Within HSE06 + Boltzmann transport with a constant mean free path, PdScSn in P-62c (r2SCAN-relaxed structure) (remark: the same calculation in r2SCAN missed its lab check; so anisotropic that a polycrystal's value can lie far from the mean) is found to have an apparent carrier concentration from the magnitude of the mean Hall coefficient at 295 K of 5.74 ×10²² cm⁻³ and a Hall mobility at 295 K divided by the mean free path in nm of 0.223 cm2/V·s. IrLaP in I41md (r2SCAN-relaxed structure) was studied in HSE06 + Boltzmann transport with a constant mean free path (remark: the same calculation in r2SCAN missed its lab check), where its apparent carrier concentration from the magnitude of the mean Hall coefficient at 295 K equals 2.77 ×10²² cm⁻³ and its Hall mobility at 295 K divided by the mean free path in nm equals 1.15 cm2/V·s. Within r2SCAN + Boltzmann transport with a constant mean free path, stannite-type Cu2GeTe4Zn (r2SCAN-relaxed structure) (remark: this method missed its lab check; without dispersion, so weakly bound layers or chains may lie too far apart; its Fermi surface is small, so slight doping could change this greatly; it has a gap, or nearly one, in some functional, so may be no metal; the bands' parts of the mean Hall coefficient nearly cancel, so unequal scattering could change even its sign) is found to have an apparent carrier concentration from the magnitude of the mean Hall coefficient at 295 K of 0.134 ×10²² cm⁻³ and a Hall mobility at 295 K divided by the mean free path in nm of 0.834 cm2/V·s. Within HSE06 + Boltzmann transport with a constant mean free path, BaBi2Pd2 in P21/m (relaxed using the r2SCAN functional, b the shortest axis and c the longest) (remark: the same calculation in r2SCAN missed its lab check; without dispersion, so weakly bound layers or chains may lie too far apart; so anisotropic that a polycrystal's value can lie far from the mean) is found to have an apparent carrier concentration from the magnitude of the mean Hall coefficient at 295 K of 9.64 ×10²² cm⁻³ and a Hall mobility at 295 K divided by the mean free path in nm of 0.339 cm2/V·s. Within PBEsol + Boltzmann transport with a constant mean free path, LaPdCd2 in Cmcm (r2SCAN structure, axes a < c < b) (remark: the same calculation in r2SCAN missed its lab check; so anisotropic that a polycrystal's value can lie far from the mean) is found to have an apparent carrier concentration from the magnitude of the mean Hall coefficient at 295 K of 1.77 ×10²² cm⁻³ and a Hall mobility at 295 K divided by the mean free path in nm of 1.64 cm2/V·s. Heusler GaNi2Ta (r2SCAN-relaxed structure) was studied in r2SCAN + Boltzmann transport with a constant mean free path (remark: this method missed its lab check; the lattice has imaginary phonons at 295 K in one or more functionals), where its apparent carrier concentration from the magnitude of the mean Hall coefficient at 295 K equals 2.17 ×10²² cm⁻³ and its Hall mobility at 295 K divided by the mean free path in nm equals 2.34 cm2/V·s. Within LAK + Boltzmann transport with a constant mean free path, half-Heusler CuMgSn (r2SCAN-relaxed structure) (remark: the same calculation in r2SCAN missed its lab check) is found to have an apparent carrier concentration from the magnitude of the mean Hall coefficient at 295 K of 3.18 ×10²² cm⁻³ and a Hall mobility at 295 K divided by the mean free path in nm of 1.83 cm2/V·s. In2LaPd in Cmcm (r2SCAN-optimized geometry with lattice parameters a < c < b) was studied in r2SCAN + spin-orbit coupling + Boltzmann transport with a constant mean free path (remark: the same calculation in r2SCAN missed its lab check), where its apparent carrier concentration from the magnitude of the mean Hall coefficient at 295 K equals 3.91 ×10²² cm⁻³ and its Hall mobility at 295 K divided by the mean free path in nm equals 0.876 cm2/V·s. Within LAK + Boltzmann transport with a constant mean free path, B2Ni3Zn in C2/m (structure optimized with r2SCAN, axes chosen so that a > c > b) (remark: the same calculation in r2SCAN missed its lab check) is found to have an apparent carrier concentration from the magnitude of the mean Hall coefficient at 295 K of 23.9 ×10²² cm⁻³ and a Hall mobility at 295 K divided by the mean free path in nm of 0.176 cm2/V·s. Within r2SCAN + spin-orbit coupling + Boltzmann transport with a constant mean free path, Ag2BaSn2 in I4/mmm (r2SCAN-relaxed structure) (remark: the same calculation in r2SCAN missed its lab check) is found to have an apparent carrier concentration from the magnitude of the mean Hall coefficient at 295 K of 13.4 ×10²² cm⁻³ and a Hall mobility at 295 K divided by the mean free path in nm of 0.275 cm2/V·s. molybdenum diarsenide (MoAs2) in C2/m (structure optimized with r2SCAN, axes chosen so that a > c > b) was studied in PBEsol + Boltzmann transport with a constant mean free path (remark: the same calculation in r2SCAN missed its lab check; so anisotropic that a polycrystal's value can lie far from the mean), where its apparent carrier concentration from the magnitude of the mean Hall coefficient at 295 K equals 1.86 ×10²² cm⁻³ and its Hall mobility at 295 K divided by the mean free path in nm equals 1.36 cm2/V·s. Within LAK + Boltzmann transport with a constant mean free path, Sc2RuSi2 in C2/m (r2SCAN structure, axes b < c < a) (remark: the same calculation in r2SCAN missed its lab check; so anisotropic that a polycrystal's value can lie far from the mean) is found to have an apparent carrier concentration from the magnitude of the mean Hall coefficient at 295 K of 3.44 ×10²² cm⁻³ and a Hall mobility at 295 K divided by the mean free path in nm of 0.594 cm2/V·s. Within r2SCAN + spin-orbit coupling + Boltzmann transport with a constant mean free path, YAl2Si2 in P-3m1 (r2SCAN structure) (remark: the same calculation in r2SCAN missed its lab check; so anisotropic that a polycrystal's value can lie far from the mean) is found to have an apparent carrier concentration from the magnitude of the mean Hall coefficient at 295 K of 1.05 ×10²² cm⁻³ and a Hall mobility at 295 K divided by the mean free path in nm of 3.37 cm2/V·s. IrLuSn in P-62m (r2SCAN-relaxed structure) was studied in LAK + Boltzmann transport with a constant mean free path (remark: the same calculation in r2SCAN missed its lab check; so anisotropic that a polycrystal's value can lie far from the mean), where its apparent carrier concentration from the magnitude of the mean Hall coefficient at 295 K equals 1.52 ×10²² cm⁻³ and its Hall mobility at 295 K divided by the mean free path in nm equals 2.46 cm2/V·s. RhTaTe4 in Pmn21 (crystal structure from r²SCAN, cell edges a, b, c in order of increasing length) was studied in PBEsol + Boltzmann transport with a constant mean free path (remark: the same calculation in r2SCAN missed its lab check; without dispersion, so weakly bound layers or chains may lie too far apart; so anisotropic that a polycrystal's value can lie far from the mean), where its apparent carrier concentration from the magnitude of the mean Hall coefficient at 295 K equals 0.200 ×10²² cm⁻³ and its Hall mobility at 295 K divided by the mean free path in nm equals 2.15 cm2/V·s. LaZn5 in P6/mmm (r2SCAN-relaxed structure) was studied in HSE06 + Boltzmann transport with a constant mean free path (remark: the same calculation in r2SCAN missed its lab check), where its apparent carrier concentration from the magnitude of the mean Hall coefficient at 295 K equals 2.00 ×10²² cm⁻³ and its Hall mobility at 295 K divided by the mean free path in nm equals 1.76 cm2/V·s.